Computed values

PBEsol predicts that Si: silicon with 2 O and 2 P added, and 2 Si removed, in charge state +1, structure 6108bf has an energy from the start of 0.03 eV.